At the HSE06 level, a H interstitial complexed with a P dopant on a Si site (H_i–P_Si) in zinc-blende CSi (3C polytype, charge +1, spin 1/2, about C3v symmetry, nucleus: Si with 4 C at 1.86 to 1.92 Å, 2.66 Å from the atom with the most spin, mean of 3 alike) (remark: this charge is never the stable one; the isotropic part lacks core polarization) shows an A_iso(²⁹Si) of -37.6 MHz and a ²⁹Si dipolar hyperfine coupling T (A∥ = a_iso + 2T) of -1.29 MHz.
At the r²SCAN on HSE06 geometries level, substitutional S complexed with substitutional Au (SSi–AuSi) in diamond cubic Si [Fd-3m] (charge +1, spin 1, about C3v symmetry, nucleus: Si with 4 Si at 2.35 to 2.36 Å, 7.7 Å from the atom with the most spin, mean of 6 alike) (remark: the ground state is unsure; the isotropic part lacks core polarization) shows an A_iso(²⁹Si) of -4.54 MHz and a ²⁹Si dipolar hyperfine coupling T (A∥ = a_iso + 2T) of -1.13 MHz.